## Dy3NTe3 (P21/c)
r2SCAN+rVV10 results
mass density: 7.50 g/cm3
E$_{hull}$ (compound itself excluded from the hull): -4 meV per atom

## Cu$_{2}$GeSeS$_{2}$ (Cc)
r2SCAN+rVV10 results
mass density: 4.98 g/cm3
E$_{hull}$ (compound itself excluded from the hull): 2 meV per atom
E$_{coh}$: 3.91 eV per atom

## Ba$_{7}$YbO$_{2}$(O$_{2}$)$_{7}$ (Cm)
PBE0 results
mass density: 5.83 g/cm3
E$_{hull}$ (compound itself excluded from the hull): 108 meV per atom

## TmV3O9 (C2/c)
r2SCAN+U results
mass density: 3.35 g/cm3
E$_{hull}$ (compound itself excluded from the hull): 30 meV per atom

## BaCuAs (P63/mmc)
r2SCAN meta-GGA results
mass density: 6.08 g/cm3
E$_{hull}$ (compound itself excluded from the hull): -38 meV per atom
E$_{coh}$: 3.84 eV per atom
density of states at the Fermi level: 0.06 per eV per atom

## Sc$_{2}$Co$_{3}$Be (R$\bar{3}$m)
r2SCAN meta-GGA results
mass density: 5.67 g/cm3
E$_{hull}$ (compound itself excluded from the hull): 7 meV per atom
E$_{coh}$: 4.61 eV per atom
density of states at the Fermi level: 0.59 per eV per atom

## Rh$_{2}$VSn (I4/mmm)
r2SCAN meta-GGA results
mass density: 10.24 g/cm3
E$_{hull}$ (compound itself excluded from the hull): -23 meV per atom
density of states at the Fermi level: 0.70 per eV per atom

## BiS2 (C2/m)
vdW-DF3-opt2 results
mass density: 6.36 g/cm3
E$_{hull}$ (compound itself excluded from the hull): 3 meV per atom

## zeta′-Ag$_{2}$Ga
r2SCAN+rVV10 results
mass density: 9.60 g/cm3
E$_{hull}$ (compound itself excluded from the hull): -3 meV per atom
E$_{coh}$: 3.14 eV per atom
density of states at the Fermi level: 0.30 per eV per atom

## BaAg5Al7 (Imm2)
r2SCAN meta-GGA results
mass density: 5.92 g/cm3
E$_{hull}$ (compound itself excluded from the hull): 28 meV per atom
E$_{coh}$: 3.32 eV per atom
density of states at the Fermi level: 0.24 per eV per atom

## ZnGa$_{2}$GeN$_{4}$ (Pmn2$_{1}$)
r2SCAN meta-GGA results
mass density: 6.10 g/cm3
E$_{hull}$ (compound itself excluded from the hull): -1 meV per atom
E$_{coh}$: 4.27 eV per atom

## Pd$_{7}$Ga$_{3}$ (C2/m)
r2SCAN meta-GGA results
mass density: 10.80 g/cm3
E$_{hull}$ (compound itself excluded from the hull): 1 meV per atom
E$_{coh}$: 4.30 eV per atom
density of states at the Fermi level: 0.28 per eV per atom

## TmRuZn (Pnma)
r2SCAN meta-GGA results
mass density: 10.41 g/cm3
E$_{hull}$ (compound itself excluded from the hull): 72 meV per atom
density of states at the Fermi level: 0.49 per eV per atom

## KZnSb (P6$_{3}$/mmc)
r2SCAN+rVV10 results
mass density: 4.13 g/cm3
E$_{hull}$ (compound itself excluded from the hull): -99 meV per atom
E$_{coh}$: 2.29 eV per atom

## Nb3W2Mo4 (P-3m1)
r2SCAN meta-GGA results
mass density: 11.63 g/cm3
E$_{hull}$ (compound itself excluded from the hull): 9 meV per atom
E$_{coh}$: 6.52 eV per atom
density of states at the Fermi level: 0.45 per eV per atom

## Lu$_{2}$RhAl$_{4}$Si$_{2}$ (I4/mmm)
r2SCAN meta-GGA results
mass density: 6.36 g/cm3
E$_{hull}$ (compound itself excluded from the hull): -9 meV per atom
E$_{coh}$: 4.93 eV per atom
density of states at the Fermi level: 0.25 per eV per atom

## Ga2TeS2 (I41md)
r2SCAN+rVV10 results
mass density: 4.34 g/cm3
E$_{hull}$ (compound itself excluded from the hull): -18 meV per atom
E$_{coh}$: 3.63 eV per atom

## Zr(SO4)2 (Pnma)
r2SCAN+rVV10 results
mass density: 3.69 g/cm3
E$_{hull}$ (compound itself excluded from the hull): -133 meV per atom
E$_{coh}$: 5.27 eV per atom
lab value: density = 3.71 g/cm³ (α, single crystal, direct density measurement)

## CaMgAl$_{3}$ (I$\bar{4}$m2)
r2SCAN meta-GGA results
mass density: 2.17 g/cm3
E$_{hull}$ (compound itself excluded from the hull): 23 meV per atom
E$_{coh}$: 3.12 eV per atom
density of states at the Fermi level: 0.23 per eV per atom

## ikunolite (Bi$_{4}$S$_{3}$)
r2SCAN+D4 results
mass density: 7.66 g/cm3
E$_{hull}$ (compound itself excluded from the hull): 41 meV per atom
density of states at the Fermi level: 0.12 per eV per atom
lab value: density = 7.97 g/cm³ (ikunolite, natural mineral, about 8% of S replaced by Se, X-ray cell)

## LiMgGa$_{2}$ (I4/mmm)
r2SCAN+rVV10 results
mass density: 4.25 g/cm3
E$_{hull}$ (compound itself excluded from the hull): 51 meV per atom
E$_{coh}$: 2.60 eV per atom
density of states at the Fermi level: 0.28 per eV per atom

## HeSc$_{32}$N$_{32}$ (P$\bar{4}$3m), NM calculation
r2SCAN meta-GGA results
mass density: 4.28 g/cm3
E$_{coh}$: 6.44 eV per atom

## YBi$_{3}$S$_{6}$ (P2$_{1}$/m)
r2SCAN+rVV10 results
mass density: 6.02 g/cm3
E$_{hull}$ (compound itself excluded from the hull): 19 meV per atom
E$_{coh}$: 3.97 eV per atom

## Ag$_{2}$Zn(SCN)$_{4}$ (C2/c)
r2SCAN+rVV10 results
mass density: 3.03 g/cm3
E$_{hull}$ (compound itself excluded from the hull): 276 meV per atom
E$_{coh}$: 4.59 eV per atom